DFT results

Q: What does r²SCAN+rVV10 give for a free-standing 2D crystal of YBr<sub>3</sub> in C2/m (3 monolayers)?
A: The computed smallest direct gap is 4.231 eV.